DFT results

an isolated pair of neutral Rh and In atoms (lowest electronic state found, classical scattering by the repulsive part of the potential, Rh striking In at rest, by laboratory energy) was studied in scalar-relativistic r2SCAN (remark: not checked against measurements), where its nuclear contribution to the stopping cross section at 190 eV equals 494 eV Å², its nuclear contribution to the stopping cross section at 569 eV equals 954 eV Å², its nuclear contribution to the stopping cross section at 1896 eV equals 1780 eV Å² and its nuclear contribution to the stopping cross section at 5689 eV equals 2950 eV Å². Within DD-r2SCAN, interstitial Zn in diamond cubic Si (space group Fd-3m) (net spin 1 μB at charge +1 and 0 μB at charge 0) is found to have a (+/0) charge transition level above the VBM of 0.66 eV and a (+/0) charge transition level below the CBM of 0.48 eV.